Computed values

| Formula | Method | Remark | log₁₀ of the rate coefficient in cm³ molecule⁻¹ s⁻¹ at 100 °C in the high-pressure limit | log₁₀ of the rate coefficient in cm³ molecule⁻¹ s⁻¹ at 200 °C in the high-pressure limit | log₁₀ of the rate coefficient in cm³ molecule⁻¹ s⁻¹ at 300 °C in the high-pressure limit | log₁₀ of the rate coefficient in cm³ molecule⁻¹ s⁻¹ at 400 °C in the high-pressure limit |
|---|---|---|---|---|---|---|
| vapor-phase conversion of GeH4 and Al(CH3)3 into GeH3CH3 and AlH(CH3)2 by exchange of ligands | transition-state theory with Eckart tunneling on PW6B95-D3(BJ)//ωB97X-D3(BJ) | not checked against measurements | -28.8 | -25.5 | -23.4 | -21.8 |